Computed values

initially clean TiN(100) with 22.4 F atoms added per nm², recoil ejection of F from the surface, kick along the outward normal to the F atom, which has 1 F-Ti bond to the surface and is outermost, 0.71 nm² cell at 0 K, one trajectory after a recoil of 5.929 eV; r2SCAN molecular dynamics; magnetic moment within the F's atomic spheres (at 7.34 fs): 0.00 μB; magnetic moment within the F's atomic spheres (at 16.66 fs): 0.00 μB; magnetic moment within the F's atomic spheres (at 29.38 fs): 0.33 μB; magnetic moment within the F's atomic spheres (at 42.86 fs): 0.51 μB; magnetic moment within the F's atomic spheres (at 59.7 fs): 0.58 μB
interstitial O near the a-SiO2/a-InGaZnO4 interface, 6.2 Å into the amorphous InGaZnO4 from interface 2, bonded to 1 In + 1 O + 1 Zn at charge +2, bonded to 2 Ga + 1 In + 1 Zn at charge -2; HISS (remark: one site in one model; a metastable level in HSE06; includes a wider rearrangement of the stack; not converged with the cell's size; its depth differs with its charge; the same calculation in HSE06 missed its lab check); transition level above valence band of amorphous InGaZnO4 (-1/-2): 1.82 eV
amorphous InGaZnO4 (cooled at 270 K/ps), Ga atom (bonded to 4 O at 1.81 to 1.89 Å), defect-free, quenched sample 3; r2SCAN with semicore states (remark: such values missed their lab check; a learned potential made the glass); quadrupole coupling C_Q of ⁷¹Ga: 16.5 MHz
gaseous AsCl2(OEt)⁻, doublet, anion of: dichloro(ethoxy)arsine; ωB97X-D3(BJ); zero-point energy: 1.966 eV